Computed values

At the isotropic Eliashberg theory in r²SCAN level, LiMgAl6 [Fm-3m] (spin-orbit: if heavy) shows an isotropic Eliashberg Tc (r2SCAN, SOC-corrected where applicable) of 1.0 K.

At the r²SCAN+rVV10 level, the (102) surface of NaBiSe2 [I41/amd] shows a surface energy γ of 0.43 J m-2.

According to HSE06+D3, Ca₂TeBr₂ [P-3m1] has a magnetization M of 0.00 μB/atom.

According to r²SCAN+rVV10, a TlLa₂I₂(0001) slab [P-3m1] has a workfunction of 4.08 eV.

At the perturbation theory (r²SCAN) level, ordered In₀.₅Al₀.₅Sb [R3m] (temperature: 600, bands: hse06, carriers: holes, doping: 19) shows an electronic contribution to the dielectric constant as entered in AMSET of 12.0.

At the r2SCAN meta-GGA level, Ti₅CuBi₃ [P6₃/mcm] shows an average volume per atom of 18.7 Å^3/atom.

At the Boltzmann equation in r²SCAN+rVV10 level, RuSiSe [Pmn2₁] (temperature: 300, grain: 20) shows an isotropic average of the lattice thermal conductivity tensor at 300 K (Boltzmann transport, r2SCAN meta-GGA) of 26.10 W m-1 K-1, a smallest principal value of the lattice thermal conductivity tensor at 300 K from the Boltzmann transport equation with r²SCAN of 23.98 W m-1 K-1, a lattice thermal conductivity anisotropy ratio κ_max/κ_min at 300 K (BTE, r2SCAN) of 1.16, a mean relative phonon linewidth at 300 K (BTE, r2SCAN) of 0.46 %, a fraction of the phonon thermal conductivity carried by interband tunneling at 300 K (r2SCAN BTE) of 0.36 % and an average lattice thermal conductivity at 300 K for a grain size of 20 nm (r2SCAN+rVV10) of 7.51 W m-1 K-1.

According to HSE06 with independent particles, at long wavelengths, wurtzite CdSe [P63mc] (wavelength: 248) has a static refractive index (HSE06, independent-particle approximation) of 2.39 and a static-limit birefringence Δn(0) at the HSE06 independent-particle level of 0.011. Experiment gives it a refractive index of 2.5 (300 K) and a size of the birefringence of 0.0195 (single crystal, at 2600 nm).

At the r2SCAN meta-GGA level, Mg₂AlNbO₆ [R3] shows a density ρ of 4.31 g/cm³, a decomposition energy (negative if stable) of 40 meV/atom and a cohesive energy of 6.10 eV atom⁻¹.

According to r²SCAN+U, MgCo(CO₃)₂ [R-3] (temperature: 300) has a four-phonon contribution to the total scattering rate of heat-carrying phonons at 300 K (BTE, r2SCAN+U) of 8.7 % and a phonon mean free path at 50% cumulative lattice thermal conductivity at 300 K (BTE, r2SCAN+U) of 19.5 nm.

According to the RPA on the rivals' mixture (on r²SCAN's orbitals), YRh5 [P6/mmm] has an energy above the mixture of competing phases (RPA) of 134 meV/atom.

At the r²SCAN+rVV10 level, Mg2Sb3(BF4)4F9 [P1] shows a bulk elastic modulus of 27 GPa.

According to r²SCAN+rVV10, MnGa₂GeN₄ [I-42m] has an average volume per atom of 11.6 Å^3/atom.

According to optB86b-vdW, body-centered cubic SF₆ has a ΔHf of -1.81 eV atom⁻¹.

At the HSE06 hybrid DFT level, ordered Cs₀.₅Rb₀.₅Bi [P2₁2₁2₁] (temperature: 300) shows a HSE06 lattice thermal conductivity κ_lat in the c direction at 300 K from the phonon Boltzmann equation of 0.15 W m-1 K-1.

At the r²SCAN+rVV10 level, NbO₂ [P2₁/c] shows a spin polarization of the current (negative for minority spin) of 0.00 %, a vF (rms) of 2.72 10⁵ m/s, a minimum plasma energy ħω_p over all directions of 2.08 eV, a resistivity–MFP product of 22.5 10⁻¹⁶ Ω m², a resistivity × electron MFP, best axis of 19.4 10⁻¹⁶ Ω m² and a resistivity scaling figure of merit ρ0 × λ (worst axis) of 28.1 10⁻¹⁶ Ω m².

At the HSE06 hybrid DFT level, AgBi₂Cu₃O₇ [P2/m] shows a theoretical E_gap of 0.00 eV.

At the r²SCAN+rVV10 level, an ordered AgIn₀.₅Ga₀.₅Te₂(110) slab [I-4] (remark: perhaps lowered by a distortion) shows a surface energy γ of 0.48 J m-2.

At the r2SCAN meta-GGA level, a SrFe₄O₇(11-20) slab [P-31c] shows a surface energy γ of 1.05 J m-2.

According to r2SCAN meta-GGA, Y₂ReO₅ [I4/m] has a magnetization M of 0.00 μB/atom.

According to r2SCAN meta-GGA, Ba₃Zn₇O₁₀ [Pnnm] has a magnetization M of 0.00 μB/atom.

At the r2SCAN meta-GGA level, Co₂Pd₃O₉ [P-1] shows a max. atomic moment of 2.54 μB, a volume magnetization μ0M of 0.00 T and a FM stabilisation energy against the most favourable competing order of -33 meV per magnetic atom.

According to r2SCAN meta-GGA, Cu₉Zn₂Si₂ [I-43m] has a bulk elastic modulus of 152 GPa.

According to r2SCAN meta-GGA, an Y₅In₂O₂(011) slab [Imma] has a workfunction of 3.28 eV.

According to r2SCAN meta-GGA, a CaLaIn₆(110) slab [Fm-3m] has a surface energy γ of 0.75 J m-2.

At the Boltzmann equation in the hybrid HSE06 level, wurtzite GaP [P63mc] (temperature: 300) shows a directionally averaged HSE06 κL at 300 K of 114.0 W m-1 K-1, a lowest principal lattice thermal conductivity (LTC) at 300 K from an HSE06 phonon BTE calculation of 109.38 W m-1 K-1, a κL,max/κL,min at 300 K (HSE06, BTE) of 1.07, a mean relative phonon linewidth at 300 K (BTE, HSE06) of 0.50 % and a coherence fraction κC/κL at 300 K (HSE06, BTE) of 0.00 %. When GaP (F-43m) is measured, the thermal conductivity is 0.77 W/(cm K), or 77 W/(m K) (300 K, n-type).

At the HSE06 hybrid DFT level, NaGaGeSi₂As₂ [R3m] shows a theoretical E_gap of 0.38 eV.

At the r2SCAN meta-GGA level, Ba₉La₂Ti₁₂O₃₆ [P3m1] shows a density ρ of 5.83 g/cm³, a decomposition energy (negative if stable) of 23 meV/atom and a cohesive energy of 6.56 eV atom⁻¹.

According to r2SCAN meta-GGA, a C14 Laves phase ZrRu₂(0001) slab has a surface energy γ of 2.67 J m-2.

According to r²SCANh, Ba₂TiTa₂O₆(BO₃)₂ [R-3] has a ΔHf of -3.16 eV atom⁻¹.

At the r2SCAN meta-GGA level, Li₂PtO₃ [Fddd] shows a ΔHf of -1.50 eV atom⁻¹.

According to r²SCAN+rVV10, ordered Sn₀.₅Ge₀.₅Te [R3m] has an average volume per atom of 29.6 Å^3/atom.